Task: estimate the rev-vdW-DF2 result for the reaction Ir(hfac)(CO)2* → Ir(CF3C(O)CC(CF3)O)(CO)2* + H* on Ir(211) precovered with 7.7 O per nm² (1.82 nm² cell, hfac: hexafluoroacetylacetonate) (remark: this method missed its lab check on clean surfaces' barriers; the barrier may be far too high, as the path may not begin at the reactant's lowest pose).
Answer: activation barrier relative to the adsorbed reactant 2.75 eV and transition-state level on the energy profile, with the gas-phase reactant as zero 1.35 eV

Q: What does rev-vdW-DF2 give for the reaction CH3CH(CH3)OH* → CH3CH(CH3)O* + H* on Rh(111) precovered with 1.9 (Cp) per nm² (1.57 nm² cell) (remark: this method missed its lab check on clean surfaces' barriers)?
A: The activation barrier relative to the adsorbed reactant is 0.58 eV.

Q: What does optB88-vdW//rev-vdW-DF2 give for the reaction Ru(hfac)2(CO)2* → Ru(hfac)2(CO)* + CO* on Ru(0001) precovered with 13.2 Al per nm² (1.59 nm² cell, hfac: hexafluoroacetylacetonate) (remark: the same calculation in rev-vdW-DF2 missed its lab check on clean surfaces' barriers; the surface itself rearranges; an adsorbed state may be short-lived; the search may have missed a lower arrangement of the layer)?
A: The activation barrier relative to the adsorbed reactant is 0.24 eV.